PBE0-D3(BJ) run on the gas-phase reaction Hf(MeCp)(OEt)3 → Hf(MeCp)(OEt)2 + OEt finished: Hf-O distance to the leaving ligand in the reactant = 1.929 Å, total Wiberg-Mayer bond order to the leaving ligand = 0.97, relaxed force constant of the bond that breaks = 337 N/m, Bader charge on the leaving ligand in the reactant = -0.67 e, electronic dissociation energy to unrelaxed fragments = 496 kJ/mol
PBE0-D3(BJ) run on the gas-phase reaction Hf(OiPr)4 → Hf(OiPr)3 + OiPr finished: Hf-O distance to the leaving ligand in the reactant = 1.920 Å, total Wiberg-Mayer bond order to the leaving ligand = 0.97, relaxed force constant of the bond that breaks = 378 N/m, Bader charge on the leaving ligand in the reactant = -0.67 e, electronic dissociation energy to unrelaxed fragments = 513 kJ/mol
PBE0-D3(BJ) run on the gas-phase reaction HfCp(OH)3 → HfCp(OH)2 + OH finished: Hf-O distance to the leaving ligand in the reactant = 1.937 Å, total Wiberg-Mayer bond order to the leaving ligand = 0.99, relaxed force constant of the bond that breaks = 283 N/m, Bader charge on the leaving ligand in the reactant = -0.68 e, electronic dissociation energy to unrelaxed fragments = 541 kJ/mol
PBE0-D3(BJ) run on gas-phase reaction HfCp2(OH)2 → HfCp2(OH) + OH finished: Hf-O distance to the leaving ligand in the reactant = 1.981 Å, total Wiberg-Mayer bond order to the leaving ligand = 0.93, relaxed force constant of the bond that breaks = 281 N/m, Bader charge on the leaving ligand in the reactant = -0.68 e, electronic dissociation energy to unrelaxed fragments = 507 kJ/mol
PBE0-D3(BJ) run on gas-phase reaction Hf(NMe2)3(OSiMe3) → Hf(NMe2)3 + OSiMe3 finished: Hf-O distance to the leaving ligand in the reactant = 1.950 Å, total Wiberg-Mayer bond order to the leaving ligand = 0.90, relaxed force constant of the bond that breaks = 343 N/m, Bader charge on the leaving ligand in the reactant = -0.70 e, electronic dissociation energy to unrelaxed fragments = 596 kJ/mol
PBE0-D3(BJ) run on gas-phase reaction Hf(NMe2)4(OH2) → Hf(NMe2)4 + H2O (remark: a species has a lower, rearranged form) finished: Hf-O distance to the leaving ligand in the reactant = 2.549 Å, total Wiberg-Mayer bond order to the leaving ligand = 0.18, relaxed force constant of the bond that breaks = 24 N/m, Bader charge on the leaving ligand in the reactant = -0.02 e, electronic dissociation energy to unrelaxed fragments = 59 kJ/mol